Computed values

Task: estimate the DFT-r2SCAN result for Li2MoTe3 (space group #38).
Answer: density ρ 5.34 g cm⁻³, formation energy ΔEcp relative to the most competing phases 202 meV per atom, E_coh 3.15 eV/atom and Fermi-level density of states 0.23 per eV per atom

Q: What does DFT-r2SCAN give for Sr4Ca4Ti3Ge5O24 (space group #88)?
A: The density ρ is 4.45 g cm⁻³, the formation energy ΔEcp relative to the most competing phases is 26 meV per atom and the E_coh is 5.76 eV/atom.

Task: estimate the DFT-r2SCAN result for TaSi (space group #62).
Answer: density ρ 11.45 g cm⁻³, formation energy ΔEcp relative to the most competing phases 150 meV per atom, E_coh 6.74 eV/atom and Fermi-level density of states 0.47 per eV per atom

Task: estimate the r2SCAN+rVV10 result for SnMoO3 (space group P21/c).
Answer: density ρ 6.18 g cm⁻³, formation energy ΔEcp relative to the most competing phases 27 meV per atom, E_coh 5.46 eV/atom and Fermi-level density of states 0.09 per eV per atom

Task: estimate the DFT-r2SCAN result for Fe9Be9AlSi8 (space group #107).
Answer: density ρ 5.34 g cm⁻³, formation energy ΔEcp relative to the most competing phases 45 meV per atom, E_coh 4.56 eV/atom and Fermi-level density of states 0.21 per eV per atom

Q: What does r2SCAN+rVV10 give for Zn2OTe (space group #4)?
A: The density ρ is 5.59 g cm⁻³, the formation energy ΔEcp relative to the most competing phases is 80 meV per atom and the E_coh is 3.20 eV/atom.

Q: What does r2SCAN+U give for CoAl2TiO6 (space group #146)?
A: The density ρ is 4.54 g cm⁻³ and the formation energy ΔEcp relative to the most competing phases is 61 meV per atom.

Q: What does DFT-r2SCAN give for La2PdIrO6 (space group #11)?
A: The density ρ is 8.30 g cm⁻³ and the E_coh is 5.86 eV/atom.